First-principles data

Na6BeO4 in P63mc / r2SCAN, of the electrons alone, at long wavelengths / refractive index anisotropy (Δn): 0.021 / refr. index: 1.681